Computed values

Task: estimate the r2SCAN result for Rh at the Pd position in LaPd2F8 (C2/m) (1 in 6) (remark: doubtful: the cells may be in different spin or electronic states, so their differences needn't come from the stated change).
Answer: substitution energy -1.26 eV

Q: What does PET-OMAD-S (machine-learned potential) give for MgZn5Se4Te2 (P31m)?
A: The elastic constant C44 is 18.66 GPa, the Poisson's ratio (Hill average) is 0.320, the longitudinal speed of sound in a polycrystal is 4.048 km/s, the transverse speed of sound in a polycrystal is 2.082 km/s and the elastic Debye temperature is 237.9 K.

Q: What does HSE06 give for Cu3AgCd2Ge2Se4Te4 (P1)?
A: The energy of mixing from Ag2CdGeSe2Te2 and Cu2CdGeSe2Te2 in the C2 structure is 3.954 meV/atom.

Task: estimate the optB86b-vdW result for the (110) face of TaCoCuAl (F-43m) (10.5 Å film) (remark: doubtful: it includes the strain energy of another functional's geometry).
Answer: surface energy 2.36 J/m2

Task: estimate the MACE-MPA-0+D3(BJ) (machine-learned potential) result for Cs2MgCl4 (I4/mmm).
Answer: bulk modulus 22 GPa

Task: estimate the r2SCAN0 result for HfTiSi2O8 (Cm).
Answer: calculated widest gap near the Fermi level 5.380 eV and calculated gap between filled and empty levels 5.380 eV

Q: What does PBEsol give for Cu at the Pd position in Ca2PdH4 (I4/mmm) (1 in 5)?
A: The calculated widest gap near the Fermi level is 0.598 eV and the calculated gap between filled and empty levels is 0.000 eV.

Q: What does PET-OMat-S+D3(BJ) (machine-learned potential) give for ScSb3Se4S2 (Pm)?
A: The energy of formation is -0.64 eV/atom.

Task: estimate the MGGAC result for D03 Ta3W.
Answer: density of states within about 0.2 eV of the Fermi level 0.992 states/eV per atom and mean Fermi velocity 6.304 10⁵ m/s

Q: What does optPBE-vdW give for Ni substituting for Al in LaGa6Al (P4/mmm) (1 in 4)?
A: The density of states within about 0.4 eV of the Fermi level is 0.370 states/eV per atom.

Task: estimate the HSE06 result for Se at the C position in 211 MAX phase vanadium aluminum carbide (1 in 8).
Answer: density of states within about 0.4 eV of the Fermi level 0.469 states/eV per atom

Q: What does r2SCAN give for the (110) face of LaCu2F6 (C2/m) (3.7 Å film)?
A: The electron affinity is 4.68 eV.

Task: estimate the EAM (force field) result for the (100) surface of Ta4Co5 (I4/mmm) (4.0 Å film).
Answer: surface energy 2.31 J/m2

Q: What does HSE06 give for ScTi3Co8 (R3m)?
A: The calculated band gap is 0.00 eV.

Task: estimate the PBEsol result for a neutral Ga self-interstitial in Ba3Ga2 (P4/mbm) (30-atom cell, Ba-rich).
Answer: defect formation energy 0.45 eV

Task: estimate the r2SCAN result for the (001) face of BaIr2 (P4332) (10.0 Å film).
Answer: surface energy 1.38 J/m2

Q: What does r2SCAN+D3(BJ) give for a sheet of Hf3Ta2S2Se8 (Cm) (1 layer)?
A: The work function is 5.32 eV.

Task: estimate the PBEsol result for a (100)-cut slab of PdAu4Ag3 (about 10 Å thick ({110} on the underlying tetragonal axes), with Li for the outermost Ag).
Answer: density of states within about 0.2 eV of the Fermi level 0.304 states/eV per atom

Task: estimate the r2SCAN result for the (311) surface of USi3 (Pm-3m) (12.0 Å film).
Answer: mean distance to the nearest neighbour 2.700 Å, distance between the film's outermost nuclei 10.78 Å and shortest distance between two atoms 2.501 Å

Q: What does PBEsol give for PrPdGa (Pnma)?
A: The density of states within about 0.4 eV of the Fermi level is 2.303 states/eV per atom, the spin polarisation near the Fermi level is 76.51 % and the largest spin moment on one atom is 2.019 μB.

Q: What does HSE06 give for Sr2Pt4Si3 (I-4m2) (remark: doubtful: it includes the strain energy of another functional's geometry)?
A: The energy of formation is -0.93 eV/atom.

Q: What does HSE06 give for a neutral S interstitial in Mg2In3MnS8 (R-3m) (28-atom cell)?
A: The density of states within about 0.4 eV of the Fermi level is 0.028 states/eV per atom, the spin polarisation near the Fermi level is 85.80 %, the net spin moment of the cell is 8 μB and the largest spin moment on one atom is 3.997 μB.

Q: What does HSEsol give for the (10-10) face of NbIr3 (P63/mmc) (9.6 Å film) (remark: doubtful: it includes the strain energy of another functional's geometry)?
A: The surface energy is 3.54 J/m2.

Q: What does r2SCAN+rVV10 give for the (10-10) face of Y3IrNi2Al3 (P-62m) (6.0 Å film)?
A: The surface energy is 1.70 J/m2.